Simulation summary

SevenNet-l3i5 (machine-learned potential) predicts that Cu<sub>2</sub>AuLa [Amm2] has a bulk modulus of 84 GPa.